Calculations on LiCuPdO2 [Cmcm] with r²SCAN yield a mass density of 6.90 g/cm3, an energy relative to the most stable decomposition products of 23 meV atom⁻¹, an E_coh per atom of 4.09 eV per atom and a N(E_F) of 0.30 per eV per atom. Calculations on CoBe₃ [Pm3̄m] with r²SCAN yield a mass density of 4.27 g/cm3, an energy relative to the most stable decomposition products of 53 meV atom⁻¹, an E_coh per atom of 4.20 eV per atom and a N(E_F) of 0.44 per eV per atom. With r²SCAN, we obtain for (NF₄)(HF₂) [I4̄m2] a mass density of 2.08 g/cm3, an energy relative to the most stable decomposition products of 29 meV atom⁻¹ and an E_coh per atom of 2.17 eV per atom. With r²SCAN+rVV10, we obtain for Li2TeO3 [C2/c] a mass density of 3.99 g/cm3, an energy relative to the most stable decomposition products of -25 meV atom⁻¹ and an E_coh per atom of 4.18 eV per atom. With r²SCAN+rVV10, we obtain for Ag2CuAuI4 [I-4] a mass density of 6.38 g/cm3, an energy relative to the most stable decomposition products of 85 meV atom⁻¹ and an E_coh per atom of 2.63 eV per atom. With r²SCAN+rVV10, we obtain for BaCuP [I4₁md] a mass density of 5.63 g/cm3, an energy relative to the most stable decomposition products of 50 meV atom⁻¹ and an E_coh per atom of 4.15 eV per atom. With GGA-PBEsol, we obtain for Y₄PtAg₃ [Im3̄m] a mass density of 8.17 g/cm3 and a N(E_F) of 0.60 per eV per atom. With r²SCAN, we obtain for BeP₂O₄F₄ [C2/c] a mass density of 2.41 g/cm3, an energy relative to the most stable decomposition products of -34 meV atom⁻¹ and an E_coh per atom of 5.06 eV per atom. With r²SCAN, we obtain for Li2VP2 [P-3m1] a mass density of 2.85 g/cm3, an energy relative to the most stable decomposition products of 187 meV atom⁻¹, an E_coh per atom of 3.54 eV per atom and a N(E_F) of 0.41 per eV per atom. Calculations on PdBi [P2₁3] with r²SCAN yield a mass density of 12.12 g/cm3, an energy relative to the most stable decomposition products of 167 meV atom⁻¹, an E_coh per atom of 3.32 eV per atom and a N(E_F) of 0.25 per eV per atom. When PdBi (sobolevskite, P63/mmc) is measured, the density is 11.88 g/cm³ (X-ray density). Calculations on Ba₂PdHg [Amm2] with GGA-PBE yield a mass density of 6.79 g/cm3, an energy relative to the most stable decomposition products of 26 meV atom⁻¹, an E_coh per atom of 2.44 eV per atom and a N(E_F) of 0.77 per eV per atom. Calculations on Nb₄CoCu [P4/mcc] with r²SCAN yield a mass density of 8.67 g/cm3, an E_coh per atom of 5.73 eV per atom and a N(E_F) of 1.134 per eV per atom. With r²SCAN, we obtain for Ba₂NpS₆ [I4̄m2] a mass density of 4.88 g/cm3, an energy relative to the most stable decomposition products of 19 meV atom⁻¹ and an E_coh per atom of 4.67 eV per atom. Calculations on Cs₂KRhF₆ [Fm3̄m] with r²SCAN+rVV10 yield a mass density of 4.78 g/cm3, an energy relative to the most stable decomposition products of -49 meV atom⁻¹ and an E_coh per atom of 4.07 eV per atom. As measured, Cs2KRhF6 (Fm-3m) has a density of 4.59 g/cm³ (elpasolite, powder). With r²SCAN+rVV10, we obtain for CuGa2Se3I [Cm] a mass density of 5.39 g/cm3, an energy relative to the most stable decomposition products of 19 meV atom⁻¹ and an E_coh per atom of 3.40 eV per atom. With r²SCAN+D4, we obtain for Bi(TeO₃)F [P2₁/c] a mass density of 7.25 g/cm3 and an energy relative to the most stable decomposition products of 16 meV atom⁻¹. Calculations on ordered inverse spinel Zn₂TiO₄ with r²SCAN yield a mass density of 5.34 g/cm3, an energy relative to the most stable decomposition products of 12 meV atom⁻¹ and an E_coh per atom of 5.07 eV per atom. In the lab, Zn2TiO4 (spinel, Fd-3m) shows a density of 5.33 g/cm³ (X-ray density). Calculations on Bi₃O₂SI₃ [P4mm] with r²SCAN+rVV10 yield a mass density of 7.20 g/cm3, an energy relative to the most stable decomposition products of 66 meV atom⁻¹ and an E_coh per atom of 3.14 eV per atom. Calculations on Mg₃NF₃ [Pm3̄m] with r²SCAN yield a mass density of 3.21 g/cm3, an energy relative to the most stable decomposition products of -15 meV atom⁻¹ and an E_coh per atom of 4.61 eV per atom. Measurements on Mg3NF3 (Pm-3m) find a density of 3.18 g/cm³ (cubic, X-ray density, powder X-ray diffraction). With r²SCAN, we obtain for Ba2CuPtF2 [R3m] a mass density of 7.05 g/cm3, an E_coh per atom of 4.85 eV per atom and a N(E_F) of 0.182 per eV per atom. With r²SCAN, we obtain for willemite-II Si₃N₄ a mass density of 3.48 g/cm3, an energy relative to the most stable decomposition products of 100 meV atom⁻¹ and an E_coh per atom of 5.92 eV per atom. When Si3N4 (phase not stated) is measured, the density is 3.25 g/cm³ (ceramic). When Si3N4 (α, P31c) is measured, the cohesive energy is 3993.2 kJ/mol, or 5.9124 eV per atom. Calculations on CaGe₂S₂ [P3̄m1] with r²SCAN yield a mass density of 3.40 g/cm3, an energy relative to the most stable decomposition products of 34 meV atom⁻¹, an E_coh per atom of 4.24 eV per atom and a N(E_F) of 0.01 per eV per atom. With r²SCAN+rVV10, we obtain for Tl₂(IO₃)I [P1̄] a mass density of 7.18 g/cm3, an energy relative to the most stable decomposition products of 31 meV atom⁻¹ and an E_coh per atom of 2.92 eV per atom. With rev-vdW-DF2, we obtain for Tl₂Sn₃Se₃Cl₂ [Imm2] a mass density of 6.14 g/cm3. Calculations on Th₂PaPt₄ [I4̄2d] with GGA-PBE yield a mass density of 15.05 g/cm3, an energy relative to the most stable decomposition products of 50 meV atom⁻¹, an E_coh per atom of 7.05 eV per atom and a N(E_F) of 1.09 per eV per atom. With r²SCAN+rVV10, we obtain for LiCa₂BiSe₄ [Pm] a mass density of 5.01 g/cm3, an energy relative to the most stable decomposition products of 49 meV atom⁻¹ and an E_coh per atom of 3.96 eV per atom. Calculations on Cr₆IrSi [Pm3̄] (no spin) with r²SCAN yield a mass density of 9.37 g/cm3, an E_coh per atom of 4.11 eV per atom and a N(E_F) of 0.802 per eV per atom. Calculations on RbAgNb₂O₆ [R3m] with r²SCAN yield a mass density of 6.03 g/cm3, an energy relative to the most stable decomposition products of 44 meV atom⁻¹ and an E_coh per atom of 5.72 eV per atom. Calculations on Pt2O3F2 [C2/c] with r²SCAN yield a mass density of 10.23 g/cm3, an energy relative to the most stable decomposition products of 91 meV atom⁻¹, an E_coh per atom of 3.92 eV per atom and a N(E_F) of 0.13 per eV per atom. Calculations on Ba2HgAs2 [Pmma] with r²SCAN+rVV10 yield a mass density of 6.35 g/cm3, an energy relative to the most stable decomposition products of 55 meV atom⁻¹, an E_coh per atom of 3.30 eV per atom and a N(E_F) of 0.05 per eV per atom. With GGA-PBEsol, we obtain for ScMo₂B₄ [Immm] a mass density of 6.77 g/cm3 and a N(E_F) of 0.24 per eV per atom. With r²SCAN, we obtain for Sr₂BiVO₆ [Cmc2₁] a mass density of 5.33 g/cm3, an energy relative to the most stable decomposition products of -1 meV atom⁻¹ and an E_coh per atom of 5.44 eV per atom.